r2SCAN meta-GGA gives KNaNb2O6 [Imm2] a calculated Eg (direct) of 2.54 eV.
r2SCAN meta-GGA predicts that PtBe5 [F-43m] has a calculated Eg (direct) of 0.78 eV.
r2SCAN meta-GGA predicts that ordered Ba0.5Sr0.5TiN2 [P4mm] has a calculated Eg (direct) of 1.20 eV.
PBE0 gives Rb2SnF6 [Fm-3m] a calculated Eg (direct) of 8.79 eV, a ρ of 3.77 g/cm^3 and an energy relative to competing phases of 22 meV atom⁻¹.